Computed values

Within HSE06 ΔSCF on HSE06+D3(BJ) geometries, the mean line of the regular O atoms inside the amorphous Al2O3 in a stack of a-Al<sub>2</sub>O<sub>3</sub> on SnO(001) (remark: one small model of the interface; includes this model's interface dipole) is found to have a core-level O 1s binding-energy shift (relative to the mean line inside the SnO) of 1.42 eV. An O atom (neighbours Zn at 1.86 Å (which has 4 O), In at 2.11 Å (5 O), In at 2.17 Å (3 O); 2.92 Å from the defect) at an O vacancy holding one H (charge -1; as H on metal; the missing O was bonded to 2 In, 1 Ga and 1 Zn; nearest metals Zn at 2.1 Å, Ga at 2.2 Å, In at 2.6 Å, Ga at 3.2 Å and In at 3.2 Å) in low-density non-crystalline InGaZnO<sub>4</sub> (mass density 4.75 g/cm³) was studied in HSE06 ΔSCF on r2SCAN geometries (remark: not checked against measurements; a learned potential made the glass; it may ionize in a larger cell; metals trap two of the electrons, and in HSE06 such forms are almost never as stable as charge +1; includes a lasting rearrangement of the glass; without the cell's charged background, about 0.2 eV higher per unit of positive charge), where its core-level O 1s binding-energy shift (relative to its element's mean in the defect-free film) equals -1.50 eV. Within r2SCAN ΔSCF on HSE06 geometries, an O atom (bonded to 2 Si at 1.63 to 1.65 Å with an angle of 150°; 1.7 Å from the defect's centre; 0.1 Å into the amorphous SiO2 from the Si/SiO2 interface at the channel's lower face) at a Si dangling bond (backed by two Si and one O) (charge 0; spin moment 1 μB; 0.5 Å into the Si from the Si/SiO2 interface at the channel's lower face) in a stack of Al<sub>2</sub>O<sub>3</sub>/SiO<sub>2</sub> on a (001)-oriented silicon substrate (remark: atoms' shifts narrowly missed their lab check; one small model of the interface; the mean of any spin-split line) is found to have a core-level O 1s binding-energy shift (relative to the mean line inside the amorphous SiO2 on the channel's upper face without the defect) of -1.43 eV. Within r2SCAN ΔSCF, an O atom (bonded to 4 Hf at 2.01 to 2.48 Å; 4.2 Å into the amorphous HfO2 from the electrode's outer plane) in a stack of Ti<sub>3</sub>AlC(001)–amorphous HfO<sub>2</sub>–Ti<sub>3</sub>AlC(001) junction (remark: atoms' shifts narrowly missed their lab check; one small model of the interface; the stack's own moments are left out; the shift's zero is unsure by a few tenths of an eV) is found to have a core-level O 1s binding-energy shift (relative to the mean line 3 to 5.5 Å from the metal in the amorphous HfO2) of 0.16 eV. Within r2SCAN ΔSCF on HSE06 geometries, an O atom (bonded to 2 Si at 1.61 to 1.62 Å with an angle of 141°; 1.7 Å into the amorphous SiO2 from the Si/SiO2 interface at the channel's lower face) in a stack of HfO<sub>2</sub>/nitrided SiO<sub>2</sub>/Si(001) (remark: atoms' shifts narrowly missed their lab check; one small model of the interface) is found to have a core-level O 1s binding-energy shift (relative to the mean line inside the amorphous SiO2 on the channel's upper face) of 0.22 eV. An O atom (bonded to 1 Ti at 1.83 Å and 2 Hf at 2.07 to 2.10 Å; 2.8 Å from the defect's centre; 1.8 Å into the amorphous HfO2 from the electrode's outer plane) at interstitial O (1.8 Å into the amorphous HfO2 from the electrode's outer plane) in a stack of amorphous HfO2 between TiN(001) electrodes with 5.2 more O per nm² was studied in PBEsol ΔSCF on r2SCAN geometries (remark: atoms' shifts narrowly missed their lab check; one small model of the interface; the stack has a lower, rebuilt form; includes a wider rearrangement of the stack; atoms move off their sites; the shift's zero is unsure by a few tenths of an eV), where its core-level O 1s binding-energy shift (relative to the mean line 3 to 5.5 Å from the metal in the amorphous HfO2 without the defect) equals -0.39 eV, its initial-state part of the O 1s shift (relative to the mean line 3 to 5.5 Å from the metal in the amorphous HfO2 without the defect) equals 0.07 eV and its final-state (screening) part of the O 1s shift (relative to the mean line 3 to 5.5 Å from the metal in the amorphous HfO2 without the defect) equals -0.46 eV. Within PBEsol ΔSCF on HSE06 geometries, an O atom (bonded to 3 Si at 1.75 to 1.92 Å; 2.6 Å from the defect's centre; 1.6 Å into the Si from the interface) at interstitial H (charge +1; 0.4 Å into the amorphous SiO2 from the interface) in a stack of SiO2 on Si(001) under 1.5% biaxial tension (remark: atoms' shifts narrowly missed their lab check; one small model of the interface; includes a wider rearrangement of the stack; a final state kept from drawing electrons into an empty level) is found to have a core-level O 1s binding-energy shift (relative to the same atom without the defect) of 1.83 eV, an initial-state part of the O 1s shift (relative to the same atom without the defect) of 2.39 eV and a final-state (screening) part of the O 1s shift (relative to the same atom without the defect) of -0.56 eV. An O atom (bonded to 2 Si at 1.58 to 1.60 Å with an angle of 164°; 5.9 Å into the amorphous SiO2 from the interface) in a stack of a-HfO<sub>2</sub>/a-SiO<sub>2</sub> stack (model 2) was studied in HSE06 ΔSCF (remark: atoms' shifts narrowly missed their lab check; one small model of the interface; includes this model's interface dipole), where its core-level O 1s binding-energy shift (relative to the mean line inside the amorphous HfO2) equals 1.89 eV. An O atom (neighbours In at 2.06 Å (which has 5 O), In at 2.08 Å (4 O), In at 2.09 Å (5 O)) in a-InZnO (In:Zn = 1:2) (defect-free, quenched sample 2) was studied in r2SCAN ΔSCF (remark: not checked against measurements; a learned potential made the glass), where its core-level O 1s binding-energy shift (relative to its element's mean in the defect-free film) equals 0.18 eV. Within LAK ΔSCF on r2SCAN geometries, an O atom (neighbours Ga at 1.88 Å (which has 5 O), Ga at 2.02 Å (6 O), In at 2.17 Å (6 O), In at 2.33 Å (6 O); 2.68 Å from the defect) at an O vacancy (charge +2; the missing O was bonded to 1 In and 2 Ga; nearest metals Ga at 2.1 Å, In at 2.1 Å, Ga at 2.2 Å, Ga at 2.6 Å and Ga at 3.4 Å) in amorphous In-Ga oxide (In:Ga = 1:2) (remark: not checked against measurements; a learned potential made the glass; includes a lasting rearrangement of the glass; without the cell's charged background, about 0.2 eV higher per unit of positive charge) is found to have a core-level O 1s binding-energy shift (relative to its element's mean in the defect-free film) of 0.25 eV. Within PBEsol ΔSCF on HSE06 geometries, an O atom (bonded to 2 Hf at 2.08 to 2.23 Å and 2 Zr at 2.14 to 2.27 Å; 2.6 Å from the defect's centre; 5.1 Å into the orthorhombic Hf0.5Zr0.5O2 from the interface) at an O vacancy (charge +2; 5.7 Å into the orthorhombic Hf0.5Zr0.5O2 from the interface) in a stack of orthorhombic Hf<sub>0.5</sub>Zr<sub>0.5</sub>O<sub>2</sub>(100)/amorphous SiO<sub>2</sub> stack (remark: atoms' shifts narrowly missed their lab check; one small model of the interface; the alloy is an ordered stand-in; atoms move off their sites; the defect has rebonded away from its first site) is found to have a core-level O 1s binding-energy shift (relative to the same atom without the defect) of 0.35 eV, an initial-state part of the O 1s shift (relative to the same atom without the defect) of 0.35 eV and a final-state (screening) part of the O 1s shift (relative to the same atom without the defect) of 0.00 eV. Li at an interstitial site in B4 ZnO (charge +1, atom: O with 1 Li at 1.92 Å and 4 Zn at 2.01 to 2.05 Å, 1.9 Å from the defect) was studied in PBEsol ΔSCF on r2SCAN geometries (remark: such values missed their lab check), where its core-level O 1s binding-energy shift (relative to the perfect crystal) equals 0.54 eV. An O atom (in OH; bonded to H, and to Si of the surface) of reacted SiMe3(OH) (split into C3H9Si (on Si) and OH (on Si)) on clean Si(100)-p(2×2) with buckled dimers (coverage 0.85 per nm²) was studied in r2SCAN ΔSCF on r2SCAN+rVV10 geometries (remark: not checked against measurements; other products may be lower), where its core-level O 1s binding-energy shift (relative to O bonded to H and Si in gaseous SiMe3(OH)) equals -1.09 eV, its initial-state part of the O 1s shift (relative to O bonded to H and Si in gaseous SiMe3(OH)) equals 1.18 eV and its final-state (screening) part of the O 1s shift (relative to O bonded to H and Si in gaseous SiMe3(OH)) equals -2.27 eV. Within PBEsol ΔSCF on r2SCAN+rVV10 geometries, an O atom (in C7H5O2Ru; bonded to C; one of 2 alike) of the adsorbed product of the step O-H* + RuCpEt(CO)2 → O-Ru(C5H5)(CO)2* + C2H6 on α-cristobalite SiO<sub>2</sub> (101) with silanol number α<sub>OH</sub> = 4.9 nm⁻² (single silanols) (coverage 0.61 per nm²) (remark: not checked against measurements; the product may have lower forms) is found to have a core-level O 1s binding-energy shift (relative to O bonded to C in gaseous RuCpEt(CO)2) of 0.68 eV. Within HSE06 ΔSCF on r2SCAN geometries, an O atom (neighbours Ga at 1.85 Å (which has 4 O), In at 2.04 Å (4 O), In at 2.14 Å (6 O); H at 2.26 Å; 2.26 Å from the defect) at interstitial H (charge -1; as H on metal; nearest metals Ga at 1.5 Å, In at 1.9 Å, In at 3.1 Å, Ga at 3.2 Å and Ga at 3.2 Å) in a-InGaO (In:Ga = 1:1) (remark: not checked against measurements; a learned potential made the glass; usually not the lowest form at this charge; without the cell's charged background, about 0.2 eV higher per unit of positive charge) is found to have a core-level O 1s binding-energy shift (relative to its element's mean in the defect-free film) of -0.29 eV. Within r2SCAN ΔSCF, an O atom (of a hydroxyl; neighbours In at 2.20 Å (which has 5 O), In at 2.32 Å (4 O), In at 2.33 Å (6 O); H at 1.021 Å; 1.02 Å from the defect) at interstitial H (charge -1; as a hydroxyl; nearest metals In at 2.5 Å, In at 2.7 Å, Ga at 2.8 Å, In at 2.8 Å and In at 2.9 Å) in a-InGaZnO (In:Ga:Zn = 2:2:1) (remark: a learned potential made the glass; metals trap two of the electrons, and in HSE06 such forms are almost never as stable as charge +1; without the cell's charged background, about 0.2 eV higher per unit of positive charge) is found to have a core-level O 1s binding-energy shift (relative to its element's mean in the defect-free film) of 0.76 eV. An O atom (bonded to C, and to 3 Co of the surface) of intact adsorbed MeCHO on clean Co(0001) surface (coverage 1.19 per nm²) was studied in RPBE ΔSCF on r2SCAN+rVV10 geometries (remark: not checked against measurements), where its core-level O 1s binding-energy shift (relative to O bonded to C in gaseous MeCHO, after adding the adsorbate-free surface's work function) equals -2.21 eV. Within HSE06 ΔSCF, an O atom (bonded to 3 Zn at 1.88 to 1.91 Å; 0.8 Å into the ZnO from the interface) in a stack of a-Al<sub>2</sub>O<sub>3</sub> on ZnO(11-20) (remark: atoms' shifts narrowly missed their lab check; one small model of the interface) is found to have a core-level O 1s binding-energy shift (relative to the mean line inside the ZnO) of -0.71 eV. Within HSE06 ΔSCF on r2SCAN geometries, a Zr interstitial in baddeleyite (ZrO<sub>2</sub>) (charge 0, atom: O with 4 Zr at 2.14 to 2.22 Å, 2.2 Å from the defect) (remark: such values missed their lab check) is found to have a core-level O 1s binding-energy shift (relative to the same site in the perfect crystal) of 0.11 eV and a core-level O 1s binding-energy shift (relative to the mean over O's sites in the perfect crystal) of -0.14 eV. Within PBEsol ΔSCF on HSE06 geometries, an O atom (bonded to 3 Zn at 1.91 to 2.06 Å and 1 In at 2.15 Å; 4.7 Å from the defect's centre; 2.8 Å into the amorphous InGaZn4O7 from the interface) at Si on Zn's site with added H (charge +1; 2.6 Å into the amorphous InGaZn4O7 from the interface) in a stack of amorphous Al<sub>2</sub>O<sub>3</sub>/amorphous InGaZn<sub>4</sub>O<sub>7</sub> heterostructure (remark: atoms' shifts narrowly missed their lab check; one small model of the interface; includes a wider rearrangement of the stack) is found to have a core-level O 1s binding-energy shift (relative to the same atom without the defect) of 0.31 eV, an initial-state part of the O 1s shift (relative to the same atom without the defect) of 0.35 eV and a final-state (screening) part of the O 1s shift (relative to the same atom without the defect) of -0.04 eV. Within HSE06 ΔSCF, an O atom (bonded to 1 Ge at 1.72 Å and 1 Al at 1.78 Å with an angle of 164°; 1.4 Å into the amorphous Al2O3 from the interface) in a stack of Al2O3 on Ge(001) (remark: atoms' shifts narrowly missed their lab check; one small model of the interface) is found to have a core-level O 1s binding-energy shift (relative to the mean line inside the amorphous Al2O3) of -0.88 eV. Within PBEsol ΔSCF on r2SCAN geometries, Y substituting for Ti next to H at an interstitial site in anatase TiO<sub>2</sub> [I4<sub>1</sub>/amd, tetragonal] (charge 0, atom: O with 2 Ti at 1.91 to 1.92 Å and 1 Y at 2.24 Å, 2.2 Å from the defect) (remark: such values missed their lab check) is found to have a core-level O 1s binding-energy shift (relative to the perfect crystal) of -0.24 eV. An O atom (in C2H5O; bonded to C, and to 3 Mo of the surface) of reacted Si(OEt)4 (split into C6H15O3Si (on Mo and O) and C2H5O (on Mo)) on Mo(110)-(2×1) with 0.5 ML of O in threefold hollow sites (coverage 0.89 per nm²) was studied in r2SCAN ΔSCF on r2SCAN+rVV10 geometries (remark: not checked against measurements; other products may be lower), where its core-level O 1s binding-energy shift (relative to O bonded to C and Si in gaseous Si(OEt)4, after adding the adsorbate-free surface's work function) equals -0.57 eV, its initial-state part of the O 1s shift (relative to O bonded to C and Si in gaseous Si(OEt)4, after adding the adsorbate-free surface's work function) equals 2.80 eV and its final-state (screening) part of the O 1s shift (relative to O bonded to C and Si in gaseous Si(OEt)4, after adding the adsorbate-free surface's work function) equals -3.37 eV. An O atom (neighbours Zn at 1.91 Å (which has 4 O), Zn at 1.98 Å (4 O), In at 2.10 Å (4 O); 1.74 Å from the defect) at an O vacancy (charge +2; the missing O was bonded to 2 In and 2 Zn; nearest metals In at 2.2 Å, Zn at 2.2 Å, Zn at 2.2 Å, In at 2.3 Å and Zn at 3.6 Å) in amorphous In-Ga-Zn oxide (In:Ga:Zn = 5:1:6) was studied in LAK ΔSCF on r2SCAN geometries (remark: not checked against measurements; a learned potential made the glass; includes a lasting rearrangement of the glass; without the cell's charged background, about 0.2 eV higher per unit of positive charge), where its core-level O 1s binding-energy shift (relative to its element's mean in the defect-free film) equals 0.12 eV.